Simulation summary

crystal & case & functional & remark & result \\
\hline
Ga-Zn-O in the amorphous phase (Ga:Zn at. ratio 1:1) & O atom (bonded to 2 Ga and 1 Zn; 3.18 Å from the defect) at an O vacancy (charge 0; the missing O was bonded to 1 Ga and 3 Zn; nearest metals Zn at 1.5 Å, Zn at 1.6 Å, Zn at 1.9 Å, Ga at 1.9 Å and Zn at 3.7 Å) & LAK on r2SCAN geometries & such values missed their lab check; a learned potential made the glass & ¹⁷O NMR quadrupolar coupling parameter C_Q 5.67 MHz \\
amorphous mixed oxide of indium, gallium and zinc in the atomic proportions 2:1:2 & O atom (bonded to 2 Ga and 2 Zn; 3.45 Å from the defect) at an O vacancy holding two H (charge +2; as one H on metal and a hydroxyl; the missing O was bonded to 2 In and 1 Zn; nearest metals In at 1.8 Å, Zn at 2.5 Å, Zn at 2.7 Å, In at 2.8 Å and Zn at 3.2 Å) & DFT (r2SCAN) & such values missed their lab check; a learned potential made the glass; the structure isn't a minimum in HSE06; includes a lasting rearrangement of the glass & ¹⁷O NMR quadrupolar coupling parameter C_Q -3.23 MHz; quadrupole asymmetry parameter η 0.81 \\
amorphous In-Ga oxide (In:Ga = 1:5) & O atom (bonded to 3 Ga; 3.54 Å from the defect) at an O vacancy (charge +2; the missing O was bonded to 4 Ga; nearest metals Ga at 2.2 Å, Ga at 2.3 Å, Ga at 3.1 Å, Ga at 3.1 Å and Ga at 3.1 Å) & DFT (r2SCAN) & such values missed their lab check; a learned potential made the glass; includes a lasting rearrangement of the glass & ¹⁷O NMR quadrupolar coupling parameter C_Q 3.22 MHz; quadrupole asymmetry parameter η 0.76 \\
amorphous In-Ga oxide (In:Ga = 2:1) & O atom (bonded to 2 In and 1 Ga; 3.21 Å from the defect) at interstitial H (charge -1; as a hydroxyl; nearest metals Ga at 2.3 Å, In at 2.4 Å, In at 2.5 Å, In at 2.7 Å and In at 2.8 Å) & HSE06 on r2SCAN geometries & such values missed their lab check; a learned potential made the glass; it may ionize in a larger cell; metals trap two of the electrons, and in HSE06 such forms are almost never as stable as charge +1 & ¹⁷O NMR quadrupolar coupling parameter C_Q -3.65 MHz \\